[LAK on r²SCAN geometries] In-Ga-O in the amorphous phase (In:Ga at. ratio 3:1), O atom (bonded to 2 In and 1 Ga; 3.53 Å from the defect) at interstitial H (charge -1; as H on metal; nearest metals In at 1.8 Å, In at 2.1 Å, In at 3.1 Å, In at 3.5 Å and In at 3.7 Å) (remark: such values missed their lab check; a learned potential made the glass; usually not the lowest form at this charge): ¹⁷O quadrupole coupling constant (C_Q) = 4.72 MHz
[HSE06 on r²SCAN geometries] amorphous In-Ga-Zn oxide (In:Ga:Zn = 10:1:1), O atom (bonded to 2 In and 1 Ga; 3.10 Å from the defect) at an O vacancy holding one H (charge +1; as H on metal; the missing O was bonded to 3 In; nearest metals In at 1.8 Å, In at 2.2 Å, In at 2.3 Å, In at 3.2 Å and In at 3.6 Å) (remark: such values missed their lab check; a learned potential made the glass): ¹⁷O quadrupole coupling constant (C_Q) = 4.91 MHz
[r²SCAN] In-Ga-O in the amorphous phase (In:Ga at. ratio 1:2), O atom (bonded to 2 In and 1 Ga; 3.95 Å from the defect) at interstitial H (charge +1; as a hydroxyl; nearest metals Ga at 2.3 Å, In at 2.5 Å, In at 2.5 Å, Ga at 2.7 Å and Ga at 2.9 Å) (remark: such values missed their lab check; a learned potential made the glass): ¹⁷O quadrupole coupling constant (C_Q) = 3.23 MHz, EFG tensor asymmetry = 0.70
[LAK on r²SCAN geometries] a-InGaZnO (In:Ga:Zn = 2:1:2), O atom (bonded to 3 In and 1 Zn; 3.25 Å from the defect) at interstitial H (charge +1; as a hydroxyl; nearest metals In at 2.6 Å, In at 2.7 Å, Zn at 2.7 Å, Zn at 2.8 Å and Zn at 3.0 Å) (remark: such values missed their lab check; a learned potential made the glass): ¹⁷O quadrupole coupling constant (C_Q) = 2.79 MHz
[HSE06 on r²SCAN geometries] a-InGaZnO (In:Ga:Zn = 1:1:4), O atom (bonded to 1 In and 3 Zn at 1.96 to 2.19 Å), defect-free quenched configuration #3 (remark: such values missed their lab check; a learned potential made the glass): ¹⁷O quadrupole coupling constant (C_Q) = -3.03 MHz
[LAK on r²SCAN geometries] low-density amorphous InGaZnO4 (4.75 g/cm³), O atom (bonded to 2 In and 1 Ga; 2.58 Å from the defect) at interstitial H (charge -1; as a hydroxyl; nearest metals Ga at 2.3 Å, In at 2.6 Å, Zn at 3.0 Å, Ga at 3.1 Å and In at 3.1 Å) (remark: such values missed their lab check; a learned potential made the glass; metals trap two of the electrons, and in HSE06 such forms are almost never as stable as charge +1): ¹⁷O quadrupole coupling constant (C_Q) = 4.84 MHz
[LAK on r²SCAN geometries] a-InGaZnO (In:Ga:Zn = 5:1:3), O atom (of a hydroxyl; neighbours In at 2.19 Å (which has 6 O), In at 2.21 Å (6 O), In at 2.44 Å (6 O); H at 0.966 Å; 0.97 Å from the defect) at interstitial H (charge +1; as a hydroxyl; nearest metals Zn at 2.3 Å, In at 2.6 Å, In at 2.7 Å, In at 2.7 Å and Zn at 3.0 Å) (remark: such values missed their lab check; a learned potential made the glass): ¹⁷O quadrupole coupling constant (C_Q) = -7.52 MHz, EFG tensor asymmetry = 0.52
[HSE06 on r²SCAN geometries] a-InGaZnO (In:Ga:Zn = 3:1:1), O atom (bonded to 1 In and 3 Zn at 1.98 to 2.17 Å), defect-free quenched configuration #4 (remark: such values missed their lab check; a learned potential made the glass): ¹⁷O quadrupole coupling constant (C_Q) = 2.32 MHz
[LAK on r²SCAN geometries] amorphous In-Ga-Zn oxide (In:Ga:Zn = 5:1:6), O atom (bonded to 2 In and 2 Zn; 3.75 Å from the defect) at an O vacancy (charge +2; the missing O was bonded to 2 In and 2 Zn; nearest metals Zn at 1.9 Å, In at 2.2 Å, In at 2.3 Å, Zn at 2.6 Å and Ga at 3.2 Å) (remark: such values missed their lab check; a learned potential made the glass): ¹⁷O quadrupole coupling constant (C_Q) = 2.17 MHz
[LAK on r²SCAN geometries] amorphous In-Zn oxide (In:Zn = 1:2), O atom (bonded to 3 In and 1 Zn; 4.00 Å from the defect) at interstitial H (charge -1; as a hydroxyl; nearest metals Zn at 2.5 Å, Zn at 2.5 Å, Zn at 2.6 Å, Zn at 2.6 Å and In at 2.7 Å) (remark: such values missed their lab check; a learned potential made the glass; it may ionize in a larger cell; metals trap two of the electrons, and in HSE06 such forms are almost never as stable as charge +1; the sign means little, as η is near 1): ¹⁷O quadrupole coupling constant (C_Q) = -2.18 MHz
[LAK on r²SCAN geometries] a-InGaZnO (In:Ga:Zn = 1:3:2), O atom (bonded to 2 Ga and 1 Zn; 3.65 Å from the defect) (the higher in coupling of 2 such) at interstitial H (charge -1; as H on metal; nearest metals Ga at 1.6 Å, Ga at 2.4 Å, Zn at 2.4 Å, Ga at 2.8 Å and Zn at 2.9 Å) (remark: such values missed their lab check; a learned potential made the glass; usually not the lowest form at this charge; includes a lasting rearrangement of the glass): ¹⁷O quadrupole coupling constant (C_Q) = 5.22 MHz
[HSE06 on r²SCAN geometries] a-InGaZnO (In:Ga:Zn = 3:1:2), O atom (bonded to 2 In and 2 Zn; 3.56 Å from the defect) at an O vacancy holding two H (charge +2; as one H on metal and a hydroxyl; the missing O was bonded to 4 In; nearest metals In at 2.0 Å, In at 2.2 Å, In at 2.3 Å, In at 2.5 Å and Ga at 3.5 Å) (remark: such values missed their lab check; a learned potential made the glass; includes a lasting rearrangement of the glass): ¹⁷O quadrupole coupling constant (C_Q) = 2.15 MHz
[r²SCAN] In-Zn-O in the amorphous phase (In:Zn at. ratio 1:3), O atom (bonded to 2 In and 2 Zn; 3.63 Å from the defect) at an O vacancy holding two H (charge 0; as two H on metals; the missing O was bonded to 2 In and 2 Zn; nearest metals Zn at 1.9 Å, Zn at 2.3 Å, In at 2.4 Å, In at 2.6 Å and Zn at 2.7 Å) (remark: such values missed their lab check; a learned potential made the glass; includes a lasting rearrangement of the glass): ¹⁷O quadrupole coupling constant (C_Q) = -1.35 MHz, EFG tensor asymmetry = 0.66
[r²SCAN] amorphous In-Ga-Zn oxide (In:Ga:Zn = 1:3:6), O atom (bonded to 2 In, 1 Ga and 1 Zn; 3.18 Å from the defect) at interstitial H (charge -1; as a hydroxyl; nearest metals Ga at 2.3 Å, Zn at 2.4 Å, Zn at 2.7 Å, Zn at 2.8 Å and In at 3.0 Å) (remark: such values missed their lab check; a learned potential made the glass; metals trap two of the electrons, and in HSE06 such forms are almost never as stable as charge +1): ¹⁷O quadrupole coupling constant (C_Q) = -2.62 MHz, EFG tensor asymmetry = 0.57
[r²SCAN with semicore states] In-Zn-O in the amorphous phase (In:Zn at. ratio 1:1), O atom (bonded to 3 In and 1 Zn at 2.07 to 2.23 Å), defect-free quenched configuration #4 (remark: such values missed their lab check; a learned potential made the glass): ¹⁷O quadrupole coupling constant (C_Q) = 3.26 MHz
[HSE06 on r²SCAN geometries] a-InGaZnO (In:Ga:Zn = 2:2:1), O atom (bonded to 2 In, 1 Ga and 1 Zn; 3.62 Å from the defect) at interstitial H (charge -1; as a hydroxyl; nearest metals Zn at 2.5 Å, Ga at 2.5 Å, In at 2.8 Å, Zn at 2.8 Å and In at 3.0 Å) (remark: such values missed their lab check; a learned potential made the glass; metals trap two of the electrons, and in HSE06 such forms are almost never as stable as charge +1): ¹⁷O quadrupole coupling constant (C_Q) = 5.99 MHz
[HSE06 on r²SCAN geometries] amorphous In-Ga-Zn oxide (In:Ga:Zn = 2:1:3), O atom (bonded to 2 In and 1 Ga; 3.31 Å from the defect) at interstitial H (charge -1; as a hydroxyl; nearest metals Zn at 2.4 Å, Zn at 2.5 Å, In at 2.6 Å, In at 2.6 Å and In at 2.7 Å) (remark: such values missed their lab check; a learned potential made the glass; metals trap two of the electrons, and in HSE06 such forms are almost never as stable as charge +1; includes a lasting rearrangement of the glass): ¹⁷O quadrupole coupling constant (C_Q) = 5.01 MHz
[r²SCAN] a-InGaZnO (In:Ga:Zn = 1:1:2), O atom (bonded to 2 In, 1 Ga and 1 Zn; 2.79 Å from the defect) at an O vacancy (charge 0; the missing O was bonded to 1 In, 1 Ga and 2 Zn; nearest metals Zn at 1.6 Å, In at 1.9 Å, Zn at 2.3 Å, Ga at 2.5 Å and Zn at 3.2 Å) (remark: such values missed their lab check; a learned potential made the glass; it may ionize in a larger cell; includes a lasting rearrangement of the glass): ¹⁷O quadrupole coupling constant (C_Q) = -4.17 MHz, EFG tensor asymmetry = 0.61
[r²SCAN] amorphous In2O3, O atom (bonded to 3 In; 3.28 Å from the defect) at interstitial H (charge -1; as a hydroxyl; nearest metals In at 2.5 Å, In at 2.5 Å, In at 2.6 Å, In at 2.8 Å and In at 2.8 Å) (remark: such values missed their lab check; a learned potential made the glass; it may ionize in a larger cell; metals trap two of the electrons, and in HSE06 such forms are almost never as stable as charge +1; includes a lasting rearrangement of the glass): ¹⁷O quadrupole coupling constant (C_Q) = 4.03 MHz, EFG tensor asymmetry = 0.26
[HSE06 on r²SCAN geometries] a-InGaZnO (In:Ga:Zn = 1:2:1), O atom (bonded to 1 In, 1 Ga and 2 Zn; 2.64 Å from the defect) at an O vacancy (charge 0; the missing O was bonded to 1 In, 2 Ga and 1 Zn; nearest metals In at 1.4 Å, Ga at 1.8 Å, Zn at 2.5 Å, Ga at 2.5 Å and Ga at 3.5 Å) (remark: such values missed their lab check; a learned potential made the glass): ¹⁷O quadrupole coupling constant (C_Q) = -2.89 MHz
[LAK on r²SCAN geometries] a-InGaZnO (In:Ga:Zn = 2:1:1), O atom (bonded to 3 In and 1 Zn; 3.22 Å from the defect) at an O vacancy (charge 0; the missing O was bonded to 3 In and 1 Zn; nearest metals Zn at 1.7 Å, In at 2.1 Å, In at 2.1 Å, In at 2.6 Å and In at 3.5 Å) (remark: such values missed their lab check; a learned potential made the glass): ¹⁷O quadrupole coupling constant (C_Q) = 2.34 MHz
[r²SCAN with semicore states] In-Zn-O in the amorphous phase (In:Zn at. ratio 5:1), O atom (bonded to 2 In and 2 Zn at 1.95 to 2.26 Å), defect-free quenched configuration #1 (remark: such values missed their lab check; a learned potential made the glass): ¹⁷O quadrupole coupling constant (C_Q) = 3.25 MHz
[r²SCAN] amorphous Ga-Zn oxide (Ga:Zn = 5:1), O atom (bonded to 3 Ga; 2.82 Å from the defect) at an O vacancy holding one H (charge -1; as H on metal; the missing O was bonded to 2 Ga and 2 Zn; nearest metals Ga at 1.4 Å, Ga at 1.7 Å, Ga at 2.1 Å, Ga at 3.0 Å and Ga at 3.6 Å) (remark: such values missed their lab check; a learned potential made the glass; metals trap two of the electrons, and in HSE06 such forms are almost never as stable as charge +1): ¹⁷O quadrupole coupling constant (C_Q) = 6.42 MHz, EFG tensor asymmetry = 0.76
[r²SCAN with semicore states] In-Ga-O in the amorphous phase (In:Ga at. ratio 1:1), O atom (bonded to 3 In at 2.06 to 2.12 Å), defect-free quenched configuration #1 (remark: such values missed their lab check; a learned potential made the glass): ¹⁷O quadrupole coupling constant (C_Q) = 4.55 MHz